compound & space group & system & functional & remark & result \\
\hline
ferroelectric LiTaO3 & R3c & neutral Li vacancy, 40-atom cell, from the pure elements & DFT-PBE & - & defect formation enthalpy ΔHf 4.94 eV \\
Br₁₂LiNaNb₂ & No. 7 & - & PBE+D3(BJ) & without LO-TO splitting & highest optical phonon frequency at Γ 287 cm^-1 \\
GaLi₂PTe & - & (110) slab, about 10 Å thick (on the ordered crystal's own axes) & DFT-PBE & doubtful & DOS near EF (about ±0.2 eV) 0.268 states/eV per atom \\
LaSi₂Zn₃ & No. 191 & neutral Si vacancy, 36-atom cell, from the pure elements & PET-OMat-S (machine-learned potential) & - & defect formation enthalpy ΔHf -0.37 eV \\
In₂NP & No. 156 & neutral antisite P on the In sublattice (next to 3 N and 1 P), 36-atom cell & DFT-PBEsol & - & DOS near EF (about ±0.4 eV) 0.167 states/eV per atom \\
SiSn & No. 44 & - & DFT-PBE & - & a 4.287 Å; b lattice parameter 7.423 Å; c 7.388 Å \\
CoCrCu (010) & No. 44 & 8.7 Å film & DFT-PBE & doubtful & DOS near EF (about ±0.2 eV) 1.466 states/eV per atom \\
Sb2SSeTe & - & sheet & hybrid DFT (HSE06) & doubtful & valence band maximum below the vacuum level 6.16 eV \\
GeMg₆SiSn & No. 44 & - & PET-OMAD-S (machine-learned potential) & - & transverse acoustic velocity vT in polycrystalline form 3.264 km/s; elastic Debye temperature θD 380.5 K \\
Fe₄Ni (010) & No. 69 & 7.8 Å film & DFT-PBEsol & - & surface formation energy 2.67 J m-2 \\
In2AlP2As & P3m1 & (11-20) surface, 6.2 Å film & DFT-PBE & - & valence band maximum below the vacuum level 5.30 eV \\
In₄O₃Te₃ (010) & No. 8 & 4.2 Å film & DFT (r2SCAN) & doubtful: it includes the strain energy of another functional's geometry & surface formation energy 0.29 J m-2 \\
RuCo2 & C2/m & (100) surface, 9.0 Å film & DFT-PBEsol & - & magnetization M 0.94 μB/atom \\
Sr4MgZnN4 & Cmmm & (100) surface, 8.1 Å film & DFT (r2SCAN) & - & surface formation energy 0.55 J m-2 \\
Ge₂Si & No. 6 & neutral O interstitial, 24-atom cell, Si-rich & SevenNet-l3i5 (machine-learned potential) & - & defect formation enthalpy ΔHf -2.25 eV \\
Co6MoSi6 & P6/mmm & (10-11) surface, 11.0 Å film & DFT-PBE & - & surface formation energy 2.10 J m-2 \\